DFT results

| crystal | case | theory | remark | result |
|---|---|---|---|---|
| wet-chemical Ge-Si bond oxidation in SiGe (Ge(SiH3)3-SiH3 cluster) by aqueous H2O2 containing HF | 3 extra waters included explicitly, relative to the preassociated etchant at 1 M, multistep oxidation path | r2SCAN-D4/SMD//B3LYP-D4 | this method missed its lab check | G_rel of the reactant complex (RC) at 25 °C, with the infinitely separated reactants set to zero 27.9 kJ/mol; intermediate Gibbs free energy w.r.t. reactants at infinite separation (unbroken bond, 25 °C) 92.9 kJ/mol; Gibbs energy of the second transition state relative to the separated reactants (Ge-O forms, Ge-Si breaks, O-O breaks and 2 H transfers, 25 °C) 79.8 kJ/mol; Gibbs free energy of the product complex relative to the separated reactants at 25 °C -378.5 kJ/mol |
| Ge-Si bond oxidation by H2O2 + F⁻ (aqueous, SiGe cluster model GeH2(OH)-SiH3) | 3 extra waters included explicitly, relative to the preassociated etchant at 1 M, multistep oxidation path | PBE0-D3(BJ)/SMD//B3LYP-D4 | this method missed its lab check | G_rel of the reactant complex (RC) at 25 °C, with the infinitely separated reactants set to zero 8.7 kJ/mol; Gibbs free energy of the first transition state (Si-O bond formation and 2 H transfers) relative to the separated reactants at 25 °C 65.8 kJ/mol; intermediate Gibbs free energy w.r.t. reactants at infinite separation (unbroken bond, 25 °C) 54.6 kJ/mol; Gibbs energy of the second transition state relative to the separated reactants (Ge-O forms, Ge-Si breaks and O-O breaks, 25 °C) 70.6 kJ/mol; Gibbs free energy of the product complex relative to the separated reactants at 25 °C -413.3 kJ/mol |